Computed values

Q: What does optB86b-vdW on r²SCAN geometries give for Nb diffusion via vacancies in orthorhombic ZrSi₂ (Cmcm, no. 63) (on Zr's site, paired with a Zr vacancy, axes c < a < b) (remark: the same calculation in r2SCAN missed its lab check)?
A: The extrinsic diffusion activation energy (fixed vacancy concentration) is 5.09 eV.

Task: estimate the RPBE on r²SCAN geometries result for Pt diffusion via vacancies in cubic OsAl (Pm-3m, no. 221) (substitutional on the Os site, paired with V_Os) (remark: the same calculation in r2SCAN missed its lab check; an upper bound).
Answer: extrinsic diffusion activation energy (fixed vacancy concentration) 2.73 eV

Q: What does RPBE on r²SCAN geometries give for Ga migration by the vacancy mechanism in NbSi2 (P6222) (on Si's site, paired with a vacancy of Si) (remark: the same calculation in r2SCAN missed its lab check)?
A: The extrinsic diffusion activation energy (fixed vacancy concentration) is 0.69 eV.

Q: What does r2SCAN meta-GGA give for Cu diffusion via vacancies in orthorhombic IrSi (Pnma, no. 62) (Si sublattice, paired with V_Si, lattice parameters b < a < c) (remark: this method missed its lab check)?
A: The extrinsic diffusion activation energy (fixed vacancy concentration) is 0.44 eV.

Task: estimate the optB86b-vdW on r²SCAN geometries result for Y diffusion via vacancies in tetragonal CuAl₂ (I4/mcm, no. 140) (substitutional on the Al site, paired with V_Al) (remark: the same calculation in r2SCAN missed its lab check; an upper bound).
Answer: extrinsic diffusion activation energy (fixed vacancy concentration) 0.54 eV

Task: estimate the r2SCAN meta-GGA result for Sb migration by the vacancy mechanism in NbN (P-6m2) (on N's site, paired with a vacancy of N) (remark: this method missed its lab check; a structure wasn't relaxed in its final electronic state).
Answer: extrinsic diffusion activation energy (fixed vacancy concentration) 3.72 eV

Q: What does optB86b-vdW on r²SCAN geometries give for Sn diffusion via vacancies in cubic AuAl₂ (Fm-3m, no. 225) (substitutional on the Al site, paired with V_Al) (remark: the same calculation in r2SCAN missed its lab check)?
A: The extrinsic diffusion activation energy (fixed vacancy concentration) is 0.56 eV.

Task: estimate the RPBE on r²SCAN geometries result for W diffusion via vacancies in cubic IrAl (Pm-3m, no. 221) (substitutional on the Ir site, paired with V_Ir) (remark: the same calculation in r2SCAN missed its lab check; may not be converged with the cell's size; a structure wasn't relaxed in its final electronic state; an upper bound).
Answer: extrinsic diffusion activation energy (fixed vacancy concentration) 4.70 eV

Q: What does PBEsol on r²SCAN geometries give for Ti diffusion via vacancies in cubic PtAl₂ (Fm-3m, no. 225) (substitutional on the Al site, paired with V_Al) (remark: the same calculation in r2SCAN missed its lab check)?
A: The extrinsic diffusion activation energy (fixed vacancy concentration) is 0.99 eV.

Q: What does optB86b-vdW on r²SCAN geometries give for Ti diffusion via vacancies in hexagonal Pd₂Si (P-62m, no. 189) (substitutional on the Pd site, paired with V_Pd) (remark: the same calculation in r2SCAN missed its lab check)?
A: The extrinsic diffusion activation energy (fixed vacancy concentration) is 1.37 eV.

Task: estimate the RPBE on r²SCAN geometries result for Fe diffusion via vacancies in cubic HfN (Fm-3m, no. 225) (substitutional on the N site, paired with V_N) (remark: the same calculation in r2SCAN missed its lab check).
Answer: extrinsic diffusion activation energy (fixed vacancy concentration) 2.38 eV

Task: estimate the optB86b-vdW on r²SCAN geometries result for Hf diffusion via vacancies in hexagonal VN (P-6m2, no. 187) (on the V sublattice, in a pair with one V vacancy) (remark: the same calculation in r2SCAN missed its lab check; a structure wasn't relaxed in its final electronic state).
Answer: extrinsic diffusion activation energy (fixed vacancy concentration) 1.98 eV

Q: What does r2SCAN meta-GGA give for Ir diffusion via vacancies in trigonal Ta₂N (P-31m, no. 162) (substitutional on the Ta site, paired with V_Ta) (remark: this method missed its lab check)?
A: The extrinsic diffusion activation energy (fixed vacancy concentration) is 2.81 eV.

Q: What does PBEsol on r²SCAN geometries give for vanadium diffusion via vacancies in hexagonal MoC (P-6m2, no. 187) (substitutional on the Mo site, paired with V_Mo) (remark: the same calculation in r2SCAN missed its lab check)?
A: The extrinsic diffusion activation energy (fixed vacancy concentration) is 2.93 eV.

Task: estimate the PBEsol on r²SCAN geometries result for Os diffusion via vacancies in trigonal Nb₂N (P-31m, no. 162) (substitutional on the Nb site, paired with V_Nb) (remark: the same calculation in r2SCAN missed its lab check).
Answer: extrinsic diffusion activation energy (fixed vacancy concentration) 2.73 eV

Q: What does PBEsol on r²SCAN geometries give for Mn diffusion via vacancies in cubic RuTi (Pm-3m, no. 221) (substitutional on the Ru site, paired with V_Ru) (remark: the same calculation in r2SCAN missed its lab check; an upper bound)?
A: The extrinsic diffusion activation energy (fixed vacancy concentration) is 4.19 eV.

Task: estimate the optB86b-vdW on r²SCAN geometries result for Zr migration by the vacancy mechanism in V2N (P-31m) (on V's site, paired with a vacancy of V) (remark: the same calculation in r2SCAN missed its lab check).
Answer: extrinsic diffusion activation energy (fixed vacancy concentration) 2.28 eV

Task: estimate the optB86b-vdW on r²SCAN geometries result for Ga diffusion via vacancies in tetragonal Ru₂Al₃ (I4/mmm, no. 139) (substitutional on the Al site, paired with V_Al) (remark: the same calculation in r2SCAN missed its lab check; an upper bound).
Answer: extrinsic diffusion activation energy (fixed vacancy concentration) 0.77 eV

Task: estimate the r2SCAN meta-GGA result for Pd diffusion via vacancies in hexagonal TaN (P-6m2, no. 187) (substitutional on the N site, paired with V_N) (remark: this method missed its lab check).
Answer: extrinsic diffusion activation energy (fixed vacancy concentration) 3.13 eV

Task: estimate the PBEsol on r²SCAN geometries result for Al diffusion via vacancies in cubic HfC (Fm-3m, no. 225) (substitutional on the Hf site, paired with V_Hf) (remark: the same calculation in r2SCAN missed its lab check; a lower path may be missing).
Answer: extrinsic diffusion activation energy (fixed vacancy concentration) 3.76 eV

Task: estimate the r2SCAN meta-GGA result for Ca migration by the vacancy mechanism in ScAl (Pm-3m) (starting from Ca on Al's site and a vacancy of Al, whose lowest pair has Ca moved to Sc's site) (remark: this method missed its lab check; the whole cell distorts, so it may depend on the cell's size; an upper bound).
Answer: extrinsic diffusion activation energy (fixed vacancy concentration) 2.75 eV

Q: What does PBEsol on r²SCAN geometries give for Ru migration by the vacancy mechanism in Mo3Al (Pm-3n) (on Mo's site, paired with a vacancy of Mo) (remark: the same calculation in r2SCAN missed its lab check; an upper bound)?
A: The extrinsic diffusion activation energy (fixed vacancy concentration) is 3.03 eV.

Q: What does r2SCAN meta-GGA give for Mn diffusion via vacancies in hexagonal Ti₂AlN (P6₃/mmc, no. 194) (substitutional on the Al site, paired with V_Al) (remark: this method missed its lab check)?
A: The extrinsic diffusion activation energy (fixed vacancy concentration) is 0.80 eV.

Q: What does r2SCAN meta-GGA give for W diffusion via vacancies in hexagonal HfB₂ (P6/mmm, no. 191) (substitutional on the Hf site, paired with V_Hf) (remark: this method missed its lab check; may not be converged with the cell's size; a lower path may be missing)?
A: The extrinsic diffusion activation energy (fixed vacancy concentration) is 6.37 eV.